Computed values

Task: estimate the DFT-PBEsol result for substitutional Se on the Bi site in hexagonal lithium bismuthide (P6_3/mmc) (1 in 6).
Answer: ΔE_sub -0.73 eV

Q: What does DFT-PBE give for tetragonal MgKSb (P4/nmm)?
A: The ΔH_f is -0.59 eV/atom.

Q: What does DFT-r2SCAN give for orthorhombic Mg3Au2AgY3 (Amm2)?
A: The Au–neighbour distance averaged over the 6 closest atoms is 2.896 Å.

Experiment gives undoped Si3N4 (amorphous) a band gap of 5.0 eV (stoichiometric).
Task: estimate the HSE03 result for Ce substituting for Si in beta-Si3N4 (P63/m) (1 in 12).
Answer: calculated widest gap in the density of states around E_F 2.495 eV and calculated E_LUMO − E_HOMO 2.495 eV

Task: estimate the DFT-PBE result for the (010) surface plane of monoclinic Al5Cu2Ag2Ni (Cm) (8.2 Å film).
Answer: work function φ 4.59 eV

Task: estimate the DFT-PBEsol result for the (001) surface plane of monoclinic silicon (C2/m) (17.3 Å film, hydrogen-capped).
Answer: ionization potential (IP) 4.82 eV

Task: estimate the DFT-PBEsol result for the (11-20) surface plane of rhombohedral perovskite CuLaO3 (8.2 Å film).
Answer: E_surf 0.99 J/m2

Task: estimate the HSE06@PBE result for a 2D slab of monoclinic CdMgCl4 (C2/m) (2 layers).
Answer: ionization potential (IP) 8.84 eV